At the ωB97M-V//r²SCAN+rVV10 level, the etch step (*Si)2(*SiH)Si(OH) + HBr(g) → (*Si)2(*SiH)SiBr + H2O(g) (HBr replacing OH) on half-OH, half-H terminated Si(100)-(2×1) surface (one of each per dimer, every OH on the same side of the row) (1.18 nm² surface cell) (remark: r2SCAN+rVV10 missed its lab check on barriers; a higher saddle may lie on the way; the saddle covers only a later part of the step) shows an energy barrier from the start of the reaction path of 0.46 eV, a TS energy relative to separated reactants of 0.02 eV and an effective activation energy Ea,eff (largest uphill climb from any state to a later one, desorption included) of 0.46 eV.

According to HSE06-D3(BJ)//r²SCAN+rVV10, the reaction Si2H6(g) → Si2H5* + H* (dissociative adsorption) at the two atoms of one dimer (bare Si and bare Si) on clean Ge(001)-2x1, Si top layer (2.56 nm² surface cell) (remark: r2SCAN+rVV10 missed its lab check on barriers) has a barrier height referenced to the adsorbed state of 0.23 eV, a transition state energy with respect to the isolated reactants of -0.57 eV, a reverse activation barrier Ea(rev) of 2.07 eV and an Ea,overall (largest energy increase from any state to a later one) of 0.23 eV.

At the ωB97M-V//r²SCAN+rVV10 level, the etch step *OH + *OH → *O + H2O(g) (H2O forming from OH and a neighbouring OH; once the site has reacted with 2 HBr) on pristine rutile TiO2(110) (1.15 nm² surface cell) (remark: not checked against measurements; sensitive to the slab's thickness; the initial surface may have a lower form) shows an activation energy Ea of 1.67 eV and an activation energy of the reverse reaction, measured from the adsorbed products of 1.07 eV.

According to r²SCAN+rVV10, the reaction N-H* + Si(nPr)(OMe)3 → N-Si(nPr)(OMe)2* + MeOH (Si(nPr)(OMe)3 = trimethoxy(propyl)silane) on AlN(0001) with 75% of the surface Al atoms bearing NH2 and 25% bearing NH3 (1.00 nm² supercell) (remark: this method missed its lab check on barriers; a higher saddle may lie on the way; the polar slab has an unscreened field) has a surface reaction barrier starting from the adsorbed state of 1.64 eV and a TS energy relative to separated reactants of 0.82 eV.

At the HSE06-D3(BJ)//r²SCAN+rVV10 level, the reaction O-H* + O-Hf(C5H5)(NMe2)2* → (O)2Hf(C5H5)(NMe2)* + HNMe2 (later ligand exchange; following O-H* + HfCp(NMe2)3 → O-Hf(C5H5)(NMe2)2* + HNMe2; the grafted Hf is bonded to one O and one OH of the surface) on hydroxylated hexagonal La2O3(0001), with 10.0 OH per nm² (1.20 nm² cell) (remark: r2SCAN+rVV10 missed its lab check on barriers) shows a reaction barrier of 0.31 eV, a reverse reaction barrier relative to the adsorbed product state of 0.42 eV and a maximum uphill energy along the full pathway through desorption, from any state to any later one of 0.61 eV.

At the r²SCAN+rVV10 level, the reaction AsH3(g) → AsH2* + H* (dissociative adsorption; AsH2 goes to the Ga atom and H to the Si atom) at the two atoms of one dimer (bare Si and bare Ga) on clean Si(001)-2×1 (2.36 nm² cell) (remark: this method missed its lab check on barriers; a lower path may exist; the adsorbed state is at another site) shows a barrier height referenced to the adsorbed state of 0.95 eV.

At the ωB97M-V//r²SCAN+rVV10 level, the reaction O-H* + Mo(NtBu)2(NMe2)2 → O-Mo(NtBu)2(NMe2)* + HNMe2 (Mo(NtBu)2(NMe2)2 = bis(tert-butylimido)bis(dimethylamido)molybdenum) at a full inhibitor layer of (dimethylamino)trimethylsilane (bound by SiMe3(NMe2) + H* → SiC3H9* + C2H7N; 2.7 per nm²) on amorphous Al2O3 with 7.2 OH/nm² (1.11 nm² supercell) (remark: not checked against measurements; crowded by its periodic images; one patch of a glass that a learned potential made; the slab has a lower form) shows a surface reaction barrier starting from the adsorbed state of 2.89 eV.

At the ωB97M-V//r²SCAN+rVV10 level, the reaction C4H7O2* + H* → C3H8 + CO2* at a full inhibitor layer of butanoic acid (bound by nPrCOOH + OH* → C4H7O2* + H2O; 5.0 per nm²) on amorphous HfO2 with 6.7 OH/nm² (1.19 nm² supercell) (remark: r2SCAN+rVV10 missed its lab check on layers' densities and losses; one patch of a glass that a learned potential made) shows an activation energy barrier of 3.32 eV.

According to rev-vdW-DF2//r²SCAN+rVV10, the ligand transfer F* + SiCl4 → Cl* + SiFCl3, which hands Cl to a top Al atom (originally bonded to 4 F and 2 O) on a-AlOF (1.39 nm² surface cell) (remark: r2SCAN+rVV10 missed its lab check on barriers; a lower path may exist; one site of one small amorphous model; the starting site has a lower form) has an E(TS) − E(adsorbed state) of 1.21 eV, a TS energy relative to separated reactants of 0.79 eV, an activation energy of the reverse reaction, measured from the adsorbed products of 1.52 eV and an effective activation energy Ea,eff (largest uphill climb from any state to a later one, desorption included) of 1.21 eV.

At the optB88-vdW//r²SCAN+rVV10 level, the reaction Mo(NMe2)4 → C8H23MoN4* + H* (by C-H scission, on the surface's metal atoms; Mo(NMe2)4 = tetrakis(dimethylamido)molybdenum) at a full inhibitor layer of aniline (bound by aniline → C6H6N* + ½ H2; 4.5 per nm²) on bare TiN(100) slab (1.78 nm² supercell) (remark: not checked against measurements; from a constrained structure, not a true saddle; its electronic state is in doubt; the inhibitors move aside, over an unknown barrier) shows a surface reaction barrier starting from the adsorbed state of 4.36 eV.

According to HSE06-D3(BJ)//r²SCAN+rVV10, the reaction O-H* + Ru(acac)3 → O-Ru(acac)2* + Hacac (Ru(acac)3 = tris(acetylacetonato)ruthenium) at a full inhibitor layer of bis(dimethylamino)dimethylsilane (bound by SiMe2(NMe2)2 + H* → SiC4H12N* + C2H7N; 0.7 per nm²) on methylated amorphous SiO2 with 2.8 × 10¹⁴ Si-CH3/cm² and 1.4 × 10¹⁴ OH/cm² (SiOCH model) (1.45 nm² supercell) (remark: not checked against measurements; crowded by its periodic images; one patch of a glass that a learned potential made; the slab may have a lower form) has a surface reaction barrier starting from the adsorbed state of 2.68 eV.

According to r²SCAN+rVV10, the reaction O-H* + Mo(NtBu)2(NMe2)2 → O-Mo(NtBu)2(NMe2)* + HNMe2 (Mo(NtBu)2(NMe2)2 = bis(tert-butylimido)bis(dimethylamido)molybdenum) on Cu2O(100) with 5.6 bridging OH per 100 Å² (model for the native oxide on copper) (1.43 nm² supercell) (remark: this method missed its lab check on barriers) has a surface reaction barrier starting from the adsorbed state of 0.34 eV and a TS energy relative to separated reactants of -1.01 eV.

At the HSE06-D3(BJ)//r²SCAN+rVV10 level, the reaction Ru(CO)3(tmm·H)* + H2 → Ru(CO)2(tmm·H)(H2)* + CO on hydroxylated monoclinic ZrO2(-111), with 4.5 bridging OH per nm², carrying the product of O-H* + Ru(tmm)(CO)3 → O-Ru(CO)3(tmm·H)* (1.33 nm² cell) (remark: not checked against measurements; a lower path may exist; the ligand could probably leave far faster unaided) shows a surface reaction barrier starting from the adsorbed state of 0.99 eV and a TS energy relative to separated reactants of 0.84 eV.

According to RPBE//r²SCAN+rVV10, the reaction AlMe2* → AlMe* + Me* (further dissociation; following AlMe3 → AlMe2* + Me*; the grafted Al is bonded to three Mo of the surface) on unpassivated Mo(110) surface (1.12 nm² surface cell) (remark: not checked against measurements) has a reaction barrier of 0.07 eV and a reverse activation barrier Ea(rev) of 0.22 eV.

According to rev-vdW-DF2//r²SCAN+rVV10, the reaction C2H5* + H* → C2H6(g) (recombinative desorption) at two bonded surface atoms (Ga-C2H5 and N-H) on otherwise clean GaN(10-10) surface (1.32 nm² surface cell) (remark: r2SCAN+rVV10 missed its lab check on barriers) has a reaction barrier of 2.33 eV and a reverse reaction barrier relative to the adsorbed product state of 1.07 eV.

According to PBE0-D3(BJ) on r²SCAN+rVV10 geometries, the reaction Hf-O + HF → Hf-F + H-O of one molecule with one Hf-O bond in Hf2Si2O5N2 (amorphous) (at the bond giving the lowest saddle point located) (remark: barely checked against measurements; a learned potential made the glass; probably about 0.2 eV too low, to judge by coupled cluster on molecules; the search is unsure in glasses with a metal; the molecule may have easier ways to react; the attacked bond doesn't fully break) has an activation energy relative to the molecule's lowest-energy state next to the bond of 0.12 eV.